C$_{10}$H$_{13}$BrO$_4$S (P-1) / r2SCAN+rVV10 / V/N: 9.7 Å3/atom
SrMgAlSn$_2$ (I-4m2) / r2SCAN / V/N: 27.1 Å3/atom
La$_2$TiPd$_3$Ge$_4$ (P-4m2) / r2SCAN / V/N: 19.8 Å3/atom
SrCoPuO6 (P-31c) / r2SCAN+U / V/N: 13.9 Å3/atom
ScNb$_5$C$_5$ (C2/m) / r2SCAN / V/N: 12.3 Å3/atom
CsCuZrTeS$_2$ (Cmcm) / r2SCAN+rVV10 / V/N: 27.7 Å3/atom
Tb$_7$MnI$_{12}$ (R-3) / r2SCAN+rVV10 / V/N: 36.6 Å3/atom
Ba$_3$CrNb$_2$O$_9$ (P-3m1) / r2SCAN+U / V/N: 13.3 Å3/atom
cesium lithium aluminum bromide (Cs2LiAlBr6) (Fm-3m) / r2SCAN+rVV10 / V/N: 29.6 Å3/atom
Sc$_7$Co$_2$Te$_2$ (Imm2) / r2SCAN / V/N: 21.3 Å3/atom
La$_2$AgPdO$_6$ (P-1) / r2SCAN / V/N: 13.5 Å3/atom
Tl$_3$PuCl$_6$ (P2$_1$/c) / r2SCAN+rVV10 / V/N: 31.3 Å3/atom
Ba$_2$BeUS$_5$ (Cmc2$_1$) / r2SCAN+rVV10 / V/N: 25.4 Å3/atom
PtV$_3$O$_9$ (C2/c) / r2SCAN / V/N: 15.1 Å3/atom
Sr$_4$MgV$_3$O$_{12}$ (I4/mmm) / r2SCAN+U / V/N: 11.6 Å3/atom
La$_2$TiRh$_4$Sb$_3$ (P-4m2) / r2SCAN / V/N: 21.1 Å3/atom